Computed values

* transition state of the gas-phase oxidative addition MoCp(CO)(NO) + CH4 → MoH(CH3)Cp(CO)(NO), singlet path, step 2 of 2: ωB97X-D3(BJ) distance between the C and H atoms whose bond is broken in the reaction 1.58 Å, MBO of the C–H bond that breaks in the reaction 0.28, Mo-C bond distance (bond that forms during the reaction) 2.27 Å, Mo-C MBO (bond formed on reaction) 0.77, Mo-H bond distance (bond that forms during the reaction) 1.69 Å, Mo-H MBO (bond formed on reaction) 0.58
* the reactant complex of the gas-phase abstraction Ni(acac)2 + OH → Ni(CH3C(O)CHC(CH2)O)(acac) + H2O, quartet; acac: acetylacetonate: ωB97X-D3(BJ) distance between the C and H atoms whose bond is broken in the reaction 1.10 Å, MBO of the C–H bond that breaks in the reaction 0.95, O-H bond distance (bond that forms during the reaction) 4.50 Å, O-H MBO (bond formed on reaction) 0.00
* gaseous CH2Cl2: PBE0-D3(BJ) R(C-H), central atom-ligand 1.085 Å, R(C-Cl), central atom-ligand 1.763 Å, IAO atomic charge at the C center -0.32 e, net atomic charge of the central carbon atom by Bader partitioning 0.28 e
* pre-reactive complex in the gas-phase reaction of HN(CH3)2 with Si(O)(OSiH3)3 to give CH3NHCH2 and Si(OH)(OSiH3)3, doublet; second reactant: a molecular model of a non-bridging oxygen, which is an Si-O radical; surface modeled: silica: ωB97X-D3(BJ) distance between the C and H atoms whose bond is broken in the reaction 1.10 Å, MBO of the C–H bond that breaks in the reaction 0.96, O-H bond distance (bond that forms during the reaction) 2.73 Å, O-H MBO (bond formed on reaction) 0.00
* gaseous CHClBr, name: bromochloromethyl radical: ωB97X-D3(BJ) C–H distance 1.080 Å, C–Cl distance 1.688 Å, C–Br distance 1.848 Å, Br–C–Cl valence angle 119 degrees, Br–C–H valence angle 118 degrees, Cl–C–H valence angle 118 degrees
* reactant complex of the gas-phase abstraction Ni(dmap)2 + H → Ni(CH3N(CH2)CH2CH(CH3)O)(dmap) + H2, doublet; dmap: 1-dimethylamino-2-propoxide: ωB97X-D3(BJ) distance between the C and H atoms whose bond is broken in the reaction 1.10 Å, MBO of the C–H bond that breaks in the reaction 0.95, hydrogen–hydrogen distance for the bond formed by the reaction 2.79 Å, H–H Mayer bond order (bond formed in the reaction) 0.00
* the product complex of the gas-phase reaction Ru(C2H5)Cp(CO)2 + Si(O)(OSiH3)3 → Ru(CH3CH)Cp(CO)2 + Si(OH)(OSiH3)3, doublet; second reactant: a molecular model of a non-bridging oxygen, which is an Si-O radical; surface modeled: silica: ωB97X-D3(BJ) distance between the C and H atoms whose bond is broken in the reaction 1.93 Å, MBO of the C–H bond that breaks in the reaction 0.18, O-H bond distance (bond that forms during the reaction) 0.99 Å, O-H MBO (bond formed on reaction) 0.84
* the transition state of the gas-phase abstraction Ru(PhEt)(chd) + H → Ru(cyclo[C(CHCH3)CHCHCHCHCH])(chd) + H2, doublet path; PhEt: ethylbenzene, chd: 1,3-cyclohexadiene: ωB97X-D3(BJ) r(C–H) for the bond being broken 1.30 Å, Mayer bond order (MBO) of the C–H bond being broken 0.52, d(H–H) of the forming bond 0.99 Å, Mayer bond order of the forming H-H bond 0.45